First-principles data

| crystal | symmetry | system | functional | remark | result |
|---|---|---|---|---|---|
| Ni(dmap)2 adsorbed on Ni-terminated δ-Ni2Si(100) (axes b < a < c) | - | dmap: 1-dimethylamino-2-propoxide | detailed balance with unit sticking on optB88-vdW//rev-vdW-DF2 | the same calculation in rev-vdW-DF2 missed its lab check on binding energies | log10 of the desorption rate constant in s⁻¹ at 200 °C -10.5; log10 of the desorption rate constant in s⁻¹ at 300 °C -5.5; log10 of the desorption rate constant in s⁻¹ at 400 °C -1.9 |
| amorphous SiO2 surface with an OH density of 4.1 nm⁻² | - | reaction [CH3O3S]* + Ru(EtCp)2 → EtCp* + [CH3O3S]Ru(EtCp) (Ru(EtCp)2 = bis(ethylcyclopentadienyl)ruthenium) at a full inhibitor layer of methanesulfonic acid (bound by MeSO3H + OH* → CH3SO3* + H2O; 3.4 per nm²), 1.45 nm² periodic slab model | ωB97M-V//r2SCAN+rVV10 | not checked against measurements; one patch of a glass that a learned potential made; the slab has a lower form | reaction energy with the products still adsorbed, referenced to the separated reactants 1.99 eV; reaction energy to the fully separated products, referenced to the separated reactants 2.86 eV |
| gas-phase reaction SiH2(NMe2)2 + HF → SiHF(NMe2)2 + H2 | - | - | ωB97M(2)//PBE0-D3(BJ) | - | 298 K reaction enthalpy -150.6 kJ/mol |
| the reactant complex of the gas-phase oxidative addition Ir(C2H4)(acac) + H2O → IrH(C2H4)(acac)(OH) | - | singlet; acac: acetylacetonate | PBE0-D3(BJ)//ωB97X-D3(BJ) | not checked against measurements | H − H(separated reactants) at 298 K -108.9 kJ/mol |
| CH3CN(a) → CH2CN(a) + H(a) on the Co(0001) facet | - | - | harmonic transition-state theory on r2SCAN+rVV10//rev-vdW-DF2 | the same calculation in rev-vdW-DF2 missed its lab check on barriers | base-10 logarithm of the forward reaction rate constant in s⁻¹ at 200 °C 2.9; base-10 logarithm of the forward reaction rate constant in s⁻¹ at 300 °C 4.7; base-10 logarithm of the forward reaction rate constant in s⁻¹ at 400 °C 5.9; 300 °C reverse rate constant per site at unit coverages, log10(k/s⁻¹) 7.3; log10 γ at 300 °C, γ = reaction probability per gas-surface collision 0.0 |
| Pt(111) (clean surface) | - | MoCl5 adsorbed on a full inhibitor layer of bis(dimethylamino)dimethylsilane (bound by SiMe2(NMe2)2 → SiC6H17N2* + ½ H2; 1.2 per nm²), less one molecule per cell,, 1.67 nm² periodic slab model | transition-state theory on r2SCAN+rVV10 | not checked against measurements; with estimated vibrations | molecular desorption activation energy from the local Arrhenius slope at 400 °C 3.54 eV; log10 of the frequency factor for molecular desorption in s⁻¹ at 400 °C 18.2; log10(k_des/s⁻¹) for molecular desorption at 250 °C -16.0; log10(k_des/s⁻¹) for molecular desorption at 400 °C -8.3; log10(k_des/s⁻¹) for molecular desorption at 550 °C -3.5 |
| wurtzite GaN | P63mc | interstitial Ni, charge +2, 2 unpaired electrons, no free-carrier scattering, 1e20 defects/cm³, averaged over directions | PBEsol (partly with r2SCAN force constants) + T-matrix and Boltzmann transport | the same calculation in r2SCAN missed its lab check on dopants that give free carriers; the defect's scattering is probably a little low; leaves out scattering by the defect's spin or reorientation | κ_lat at 300 K with boundary scattering (L = 20 nm) 14.2 W m-1 K-1; κ_lat at 300 K with boundary scattering (L = 100 nm) 28.6 W m-1 K-1; κ_lat at 300 K with boundary scattering (L = 1000 nm) 54.7 W m-1 K-1 |
| O_N in the TaN(001)/a-SiO2/TaN(001) stack with 4.0 excess O per nm² | - | electrode plane in contact with the oxide, interface 1, first shell of 5 Ta, defect coverage 8.0×10¹³ cm⁻² | DFT-r2SCAN | one site in one model; not checked against measurements | ΔE_f at the gate-electrode Fermi level, O2 and N2 molecules as references -1.83 eV |
| an intermediate of the gas-phase ligand exchange IrF6 + Al(CH3)3 → Ir(CH3)F5 + Al(CH3)2F | - | quartet, whose only reacting bonds are the old Ir-F and the new Al-F | ωB97X-D3(BJ) | - | r_Al–F (bond formed during the reaction) 1.87 Å; Al–F Mayer BO (bond made in the reaction) 0.54 |
| Al3Ti | I4/mmm | randomly placed Ti atoms on Al sites, D022 structure, 3.1 per 100 lattice sites, or 4% of the Al sites | DFT-PBEsol | - | smallest nearest-neighbour separation between titanium atoms 2.70 Å; d_min(Ti–Al) 2.66 Å; smallest nearest-neighbour separation between aluminum atoms 2.68 Å |
| H-covered diamond(001)-2×1 | - | reaction H* + H* → H2(g) (recombinative desorption) at the two atoms of one dimer (C-H and C-H), 1.01 nm² simulation cell | rev-vdW-DF2//r2SCAN+rVV10 | not checked against measurements | overall reaction energy, products separated 3.57 eV; ΔE(ads. products), pre-desorption reaction energy 3.51 eV; E_des of the gaseous product 0.06 eV |
| silicon-I | - | B_Si-N_Si pair, charge 0, C3v symmetry, local vibrational mode: the highest of 2, 2-fold degenerate | HSE06 at r2SCAN's lattice | - | vibrational wavenumber in the harmonic approximation using a cell with 64 sites and a single k point 704 1/cm |
| dissociative electron attachment to gas-phase BH2I yielding BHI⁻ + H | - | - | ωB97M-V//ωB97X-D3(BJ) | not checked against measurements | minimum energy thermochemically required for the reaction at 0 K 3.24 eV |
| C adatom overlayer on W(110) | - | periodic surface cell of 1.14 square nanometres | optB88-vdW//rev-vdW-DF2 | - | mean formation energy per adsorbate at 0.9 per nm², against CH4(g) and H2(g) 0.80 eV; mean formation energy per adsorbate at 3.5 per nm², against CH4(g) and H2(g) 0.76 eV |
| sinoite (disilicon dinitride oxide) | - | V_O-V_Si pair, charge -1, spin 1/2, about C1 symmetry, nucleus: N with 2 Si at 1.63 Å, 3.05 Å from the atom with the most spin | r2SCAN on HSE06 geometries | the sign means little, as η is near 1 | ¹⁴N NQCC 0.78 MHz |
| H-atom loss on electron ionization of gaseous SiH2BrI (products: SiHBrI⁺ + H + 2 e⁻) | - | - | CCSD(T)//ωB97X-D3(BJ) | not checked against measurements | minimum energy thermochemically required for the reaction at 0 K 11.22 eV |
| H2* dissociation to 2 H* on Ru(0001) pre-covered with 11.8 O atoms/nm² | - | periodic surface cell of 1.02 square nanometres | harmonic transition-state theory on RPBE//rev-vdW-DF2 | - | 300 °C reverse rate constant per site at unit coverages, log10(k/s⁻¹) 9.7; log10 of the reactive uptake coefficient at 300 °C, excluding site blocking by the layer -6.1 |
| amorphous InGaZnO4 | - | Zn atom (neighbours O at 2.04, 2.07, 2.08 and 2.11 Å; H at 1.71 Å; nearest metal Zn at 2.66 Å; 1.71 Å from the defect) at interstitial H (charge -1; as H on metal; nearest metals Zn at 1.7 Å, In at 1.9 Å, Zn at 2.4 Å, In at 3.1 Å and Ga at 3.5 Å) | DFT-r2SCAN | such values missed their lab check; a learned potential made the glass; usually not the lowest form at this charge | ⁶⁷Zn quadrupole coupling C_Q (eQV_zz/h) 15.0 MHz; η_Q 0.26 |
| InF3(01-12) facet | - | reaction InH2* + F* + SiH4(g) → InH3* + SiH3F(g) at a top In atom (originally bonded to 6 F), in-plane supercell area: 1.17 nm2 | RPBE//r2SCAN+rVV10 | not checked against measurements; a state may be metastable | energy of reaction for ligand uptake -0.25 eV |
| cleavage of the Si–H bond in the silicon cluster model Si(SiH3)(OH)2–H by HF in aqueous solution | - | 3 additional explicit water molecules, 1 M etchant, associative mechanism | B3LYP-D4/C-PCM | this method missed its lab check | Gibbs free energy at 25 °C of the upper point relative to the lower point (points taken from the ωB97M-V barrier) 71.2 kJ/mol |
| interstitial O in amorphous In-Ga-Zn oxide (In:Ga:Zn = 10:1:1) | - | at a site where it rests at charge 0 as a peroxide ion, with O bonded to In at 2.18 Å, In at 2.26 Å, and O bonded to In at 2.16 Å, In at 2.22 Å | HSE06 (relaxed in HSE06) | a learned potential made the glass; not checked against measurements, and a related check on crystals missed; one site in one model | acceptor level (0/−) below E_c 0.20 eV; double acceptor level (−/2−) below E_c 0.85 eV; transition level (0/2−) above E_v 1.62 eV; acceptor ionization energy (0/−) 1.95 eV; double acceptor level (−/2−) above E_v 1.29 eV |
| monoclinic hafnia | P21/c | Al_Hf-N_O pair, charge +2, at a 3-fold site of O, C1 symmetry, local vibrational mode: the only one | DFT-r2SCAN | - | proportion of the vibrational mode's kinetic energy localised on the nitrogen of the defect 0.55; fractional contribution to the kinetic energy of the mode from one oxygen atom located 1.43 Å from the defect nitrogen 0.29; fractional contribution to the kinetic energy of the mode from one oxygen atom located 1.47 Å from the defect nitrogen 0.13; fractional contribution to the kinetic energy of the mode from one aluminum atom located 1.89 Å from the defect nitrogen 0.02 |
| clean Ge(001)-(2×1) | - | reaction AsH3(g) → AsH2* + H* (dissociative adsorption) at neighbouring atoms of two dimers in one row (bare Ge and bare Ge), 2.56 nm² simulation cell | HSE06-D3(BJ)//r2SCAN+rVV10 | not checked against measurements | energy of adsorption before reaction, with negative values for bound states -0.97 eV; reaction energy ΔE, separated reactants → product -1.60 eV |
| aqueous-phase Si–H scission by OH⁻ in the SiH(SiH3)2-H cluster model of Si | - | 6 additional explicit water molecules, 1 M etchant, associative mechanism | PBE0-D3(BJ)/SMD//B3LYP-D4 | this method missed its lab check | Gibbs free energy barrier at 25 °C (largest rise from the reactants or any preceding minimum) 63.5 kJ/mol; log10(k_Eyring/s⁻¹) per bond at 25 °C with 1 mol/L etchant 1.7 |